[DFT-r2SCAN] InSi23 (310) in Pm-3n: surface energy = 1.14 J/m²
[DFT-HSE06] BiScTe3 in R3m: theoretical band gap = 1.31 eV
[DFT-HSE06] NiTi2O5 in Cmcm: volume = 11.2 Å³ per atom
[DFT-r2SCAN] Ca3Zn3Te2O12 (211) in Ia-3d (remark: may be polar): surface energy = 1.51 J/m²
[the study of a defect (r2SCAN, against HSE06's band edges)] CaPbMg14Te16 in Pmm2, interstitial H atom: defect's formation energy in mid-gap, under the growth that favours it = 1.01 eV
[DFT-r2SCAN] CsSc3O5 in Cmcm: volume = 15.5 Å³ per atom
[DFT-r2SCAN] Li7AgGa8Te16 (100) in P-4: surface energy = 0.33 J/m²
[DFT-r2SCAN] Ba4CuScHf2O9Se in P4/nmm: density = 7.10 g/cm³, energy above competing phases = 1 meV/atom, cohesive energy = 6.37 eV/atom
[r2SCAN+U] SrCa3Mn8O16 in Pm: density = 4.85 g/cm³, energy above competing phases = 50 meV/atom
[DFT-r2SCAN] Cs2Ba3Mo3Re2O20 in I-4: net magnetic moment = 0.00 μB per atom
[r2SCAN+rVV10] As4S4 (112) in C2/c: surface energy = 0.18 J/m²
[DFT-r2SCAN] ZrZn3Al4 in P4/mmm: formation energy = -0.19 eV per atom
[DFT-r2SCAN] CoIr2B2 in R-3m: formation energy = -0.13 eV per atom
[r2SCAN+rVV10] Ba2H2Te in I4/mmm: volume = 26.4 Å³ per atom
[r2SCAN+rVV10] GaAlO3 in Pna21: density = 5.03 g/cm³, energy above competing phases = 28 meV/atom, cohesive energy = 5.80 eV/atom
[DFT-r2SCAN] GeS2 in Ibam: net magnetic moment = 0.00 μB per atom
[DFT-r2SCAN] SnGe3W4O16 in R3: volume = 16.3 Å³ per atom
[HSE06 with spin-orbit coupling where it matters, over all directions] Al4Ge3O12 in C2/c: mean electron effective mass = 0.42 electron masses
[DFT-r2SCAN] PaSc5C5 in Cm: theoretical band gap = 0.21 eV
[r2SCAN+rVV10] Na5Li(C2O4)3 in P-1: energy above competing phases = 37 meV/atom
[DFT-r2SCAN] OsAsP in Pbca: density = 9.94 g/cm³, energy above competing phases = 157 meV/atom, cohesive energy = 5.05 eV/atom, states at Fermi level = 0.46 per eV per atom
[DFT-r2SCAN] BaIrAs3 (100) in I4mm: work function = 3.64 eV
[r2SCAN+rVV10] Ta3Te2 (001) in C2/m: surface energy = 0.19 J/m²
[DFT-r2SCAN] Ag4Ru4O13 in F-43m: formation energy = -0.70 eV per atom
[DFT-r2SCAN] Ni3P in I-4: bulk modulus = 221 GPa [experiment: bulk modulus 195 GPa (schreibersite, 298 K, isothermal, third-order Birch-Murnaghan fit, powder and single-crystal data, synchrotron XRD compression)]
[a learned potential, on slabs that it relaxed and DFT didn't] PbS in P-6m2: mean surface energy of the equilibrium shape, from slabs that a learned potential relaxed and DFT didn't = 0.45 J/m², share of the equilibrium shape on its main form of face, from slabs that a learned potential relaxed and DFT didn't = 45 %, flatness of the equilibrium shape, from slabs that a learned potential relaxed and DFT didn't = 1, elongation of the equilibrium shape, from slabs that a learned potential relaxed and DFT didn't = 1.04, sphericity of the equilibrium shape, from slabs that a learned potential relaxed and DFT didn't = 0.97
[DFT-r2SCAN] Y2GeO5 in C2/c: density = 4.86 g/cm³, energy above competing phases = -2 meV/atom, cohesive energy = 6.47 eV/atom [experiment: Y2GeO5 (phase not stated): density 4.83 g/cm³]
[DFT-r2SCAN] VCu7P4 in P-43m: theoretical band gap = 0.00 eV
[r2SCAN, with faces that a learned potential relaxed and DFT didn't] KSc5O2 in P-6m2: formation energy of a 5 nm particle, from slabs that a learned potential relaxed and DFT didn't = -1.331 eV per atom
[DFT-r2SCAN] ScZrC in Pmmn: bulk modulus = 110 GPa
[DFT-HSE06] Li2GaRhTi2O8 in Cmc21: theoretical band gap = 2.94 eV
[r2SCAN+rVV10] TlAl3(BO3)4 in C2/c: density-of-states mass of the electrons = 0.75 mₑ, density-of-states mass of the holes = 9.89 mₑ, electrons' least distance to the next band, among the states near their edge = 0.32 eV, electron mass in the lightest direction = 0.65 mₑ, electron mass in the heaviest direction = 1.09 mₑ, distance from the electrons' edge to the other spin's = 0.00 eV